Computed values

Task: estimate the r2SCAN result for the recoil ejection of H from the surface of H-terminated 4H-SiC(0001) with one H bonded to every topmost Si (primary knock-on atom H in the topmost position, 1 H–Si bond to the slab, directed along the normal toward vacuum, 0.98 nm² cell, 0 K).
Answer: bond length d_H–Si to the substrate before the impulse 1.49 Å and Bader charge on the kicked H atom before the kick -0.64 e